Simulation summary

- cubic MgNiP (space group F-43m, no. 216): r2SCAN meta-GGA atomic volume 14.3 Å³/atom
- orthorhombic TlHgS2 (space group I222, no. 23): optB88-vdW total magnetic moment per atom 0.00 μB/atom